Computed values

| formula | space group | system | theory | remark | dissolution energy of W with elemental bulk W and Al as reference states [eV] |
|---|---|---|---|---|---|
| Ti2AlC | P63/mmc | tungsten replacing aluminum (WAl) | PBEsol on r²SCAN geometries | not checked against measurements | 2.48 |